DFT results

r2SCAN+rVV10 predicts that SrMgBi2 [P4/nmm] has a ρ_calc of 6.96 g/cc.
r2SCAN gives Ti₄SnC₂ [No. 166] an unscreened Drude plasma energy of 3.51 eV, a lowest of the three principal unscreened plasma energies of 1.73 eV, a ħω of the lowest plasmon of 16.16 eV, an α_s (opaque sample) of 47 %, a daylight transmittance of a 10 nm film of 33 % and an energy width ΔE of the hyperbolic window of 0.00 eV.
r2SCAN gives TmP5 [P21/m] a stiffness matrix element C46 of -5.5 GPa.
r2SCAN predicts that Zr₆PtC₄ [No. 63] has a mean Zr Bader volume of 13.1 Å³, a mean Pt Bader volume of 28.3 Å³ and a mean C Bader volume of 15.1 Å³.
r2SCAN gives PuZrAs₂ [No. 166] a mean Bader charge on plutonium atoms of 1.39 e, a mean Bader charge on zirconium atoms of 1.74 e and a mean Bader charge on arsenic atoms of -1.56 e.
r2SCAN gives Pd₂HfIn [No. 123] a plasma energy ħω_p of 4.11 eV, a √⟨v_F²⟩ of 4.88 ×10⁵ m/s, a ρλ of 16.4 ×10⁻¹⁶ Ω m², a ħω_p,min of 2.87 eV, a largest principal plasma frequency of 4.61 eV and a ρλ along the most favorable axis of 14.2 ×10⁻¹⁶ Ω m².
r2SCAN shifted to the HSE06 gap gives Na3Th2NpN6 [C2/m] a refractive index in the long-wavelength limit of 2.49, an optical dielectric constant of 6.19, a n(589 nm) of 2.69, a long-wavelength refractive-index anisotropy of 0.437, a Δn(589 nm) of 0.518 and a direct absorption edge (α = 1 μm⁻¹) of 2.59 eV.
r2SCAN shifted to the HSE06 gap gives NaCuPuS₃ [No. 63] an a-axis refractive index at 589 nm of 3.47, a refractive index n along [010] at λ = 589 nm of 2.58 and a refractive index for 589 nm light polarised parallel to the c-axis of 3.37.